transition-state theory on PBEsol with r2SCAN+rVV10's prefactor predicts that a single Cr atom adsorbed at a close-packed step of Ir(100) (remark: the same calculation in r2SCAN+rVV10 missed its lab check on barriers) has a k_edge per path for hopping along the step foot (T = 25 °C) of 0.39 s⁻¹, a k_edge per path for hopping along the step foot (T = 100 °C) of 170 s⁻¹, a k_edge per path for hopping along the step foot (T = 250 °C) of 180000 s⁻¹ and a k_edge per path for hopping along the step foot (T = 400 °C) of 8.6e+06 s⁻¹. transition-state theory on RPBE gives a single In adatom at a type-A step edge (square microfacet) of Ni(111) (remark: the same calculation in r2SCAN+rVV10 missed its lab check on barriers; only a scale, as the barrier is under 3 kT) a k_edge per path for hopping along the step foot (T = 400 °C) of 1.3e+11 s⁻¹. transition-state theory on PBEsol gives a single Nb adatom at an A step (with a square microfacet) of Ru(0001) (remark: the same calculation in r2SCAN+rVV10 missed its lab check on barriers) a k_edge per path for hopping along the step foot (T = 25 °C) of 0.0020 s⁻¹, a k_edge per path for hopping along the step foot (T = 100 °C) of 2.4 s⁻¹, a k_edge per path for hopping along the step foot (T = 250 °C) of 7900 s⁻¹ and a k_edge per path for hopping along the step foot (T = 400 °C) of 700000 s⁻¹. transition-state theory on PBEsol gives a single Sn adatom at a type-A step edge (square microfacet) of Ti(0001) (remark: the same calculation in r2SCAN+rVV10 missed its lab check on barriers) a k_edge per path for hopping along the step foot (T = 25 °C) of 3.4e+08 s⁻¹, a k_edge per path for hopping along the step foot (T = 100 °C) of 1.9e+09 s⁻¹, a k_edge per path for hopping along the step foot (T = 250 °C) of 1.3e+10 s⁻¹ and a k_edge per path for hopping along the step foot (T = 400 °C) of 3.9e+10 s⁻¹. transition-state theory on RPBE with PBEsol's prefactor predicts that a single Bi adatom at a close-packed step of V(110) (remark: the same calculation in r2SCAN+rVV10 missed its lab check on barriers; the adatom is metastable, as it's lower once it enters or rearranges the surface) has a k_edge per path for hopping along the step foot (T = 25 °C) of 1.5e+07 s⁻¹, a k_edge per path for hopping along the step foot (T = 100 °C) of 1.5e+08 s⁻¹, a k_edge per path for hopping along the step foot (T = 250 °C) of 2.1e+09 s⁻¹ and a k_edge per path for hopping along the step foot (T = 400 °C) of 8.9e+09 s⁻¹. transition-state theory on r2SCAN+rVV10 predicts that a single Zr atom adsorbed at a close-packed step of Cu(100) (remark: this method missed its lab check on barriers; the adatom is metastable, as it's lower once it enters or rearranges the surface) has a k_edge per path for hopping along the step foot (T = 25 °C) of 3.6e+07 s⁻¹, a k_edge per path for hopping along the step foot (T = 100 °C) of 3.4e+08 s⁻¹, a k_edge per path for hopping along the step foot (T = 250 °C) of 4.5e+09 s⁻¹ and a k_edge per path for hopping along the step foot (T = 400 °C) of 1.9e+10 s⁻¹. transition-state theory on RPBE with r2SCAN+rVV10's prefactor gives an individual Ti adatom at the Ag(111) B-step with triangular microfacets (remark: the same calculation in r2SCAN+rVV10 missed its lab check on barriers; the adatom is metastable, as it's lower once it enters or rearranges the surface) a k_edge per path for hopping along the step foot (T = 25 °C) of 2.8e+08 s⁻¹, a k_edge per path for hopping along the step foot (T = 100 °C) of 1.7e+09 s⁻¹, a k_edge per path for hopping along the step foot (T = 250 °C) of 1.4e+10 s⁻¹ and a k_edge per path for hopping along the step foot (T = 400 °C) of 4.3e+10 s⁻¹. transition-state theory on PBEsol with r2SCAN+rVV10's prefactor predicts that a single Ir adatom at a type-A step edge (square microfacet) of Au(111) (remark: the same calculation in r2SCAN+rVV10 missed its lab check on barriers; the adatom is metastable, as it's lower once it enters or rearranges the surface) has a k_edge per path for hopping along the step foot (T = 25 °C) of 6.2e-05 s⁻¹, a k_edge per path for hopping along the step foot (T = 100 °C) of 0.14 s⁻¹, a k_edge per path for hopping along the step foot (T = 250 °C) of 940 s⁻¹ and a k_edge per path for hopping along the step foot (T = 400 °C) of 120000 s⁻¹. transition-state theory on PBEsol with r2SCAN+rVV10's prefactor predicts that a single Ti adatom at an A step (with a square microfacet) of Os(0001) (remark: the same calculation in r2SCAN+rVV10 missed its lab check on barriers) has a k_edge per path for hopping along the step foot (T = 25 °C) of 0.036 s⁻¹, a k_edge per path for hopping along the step foot (T = 100 °C) of 25 s⁻¹, a k_edge per path for hopping along the step foot (T = 250 °C) of 44000 s⁻¹ and a k_edge per path for hopping along the step foot (T = 400 °C) of 2.8e+06 s⁻¹. transition-state theory on RPBE with PBEsol's prefactor gives a single Pd adatom at a type-A step edge (square microfacet) of Rh(111) (remark: the same calculation in r2SCAN+rVV10 missed its lab check on barriers) a k_edge per path for hopping along the step foot (T = 25 °C) of 170000 s⁻¹, a k_edge per path for hopping along the step foot (T = 100 °C) of 5.2e+06 s⁻¹, a k_edge per path for hopping along the step foot (T = 250 °C) of 2.5e+08 s⁻¹ and a k_edge per path for hopping along the step foot (T = 400 °C) of 2.2e+09 s⁻¹. transition-state theory on r2SCAN+rVV10 gives a single Pt adatom at a type-A step edge (square microfacet) of Zn(0001) (remark: this method missed its lab check on barriers; the adatom is metastable, as it's lower once it enters or rearranges the surface; probably depends on the cell's size; the prefactor is assumed, and may be tenfold off; only a scale, as the barrier is under 3 kT) a k_edge per path for hopping along the step foot (T = 400 °C) of 1.3e+12 s⁻¹. transition-state theory on r2SCAN+rVV10 with RPBE's prefactor predicts that a single Ta adatom at a close-packed step of fcc Co(100) (remark: this method missed its lab check on barriers; the adatom is metastable, as it's lower once it enters or rearranges the surface) has a k_edge per path for hopping along the step foot (T = 25 °C) of 8.9e+06 s⁻¹, a k_edge per path for hopping along the step foot (T = 100 °C) of 1e+08 s⁻¹, a k_edge per path for hopping along the step foot (T = 250 °C) of 1.7e+09 s⁻¹ and a k_edge per path for hopping along the step foot (T = 400 °C) of 7.9e+09 s⁻¹.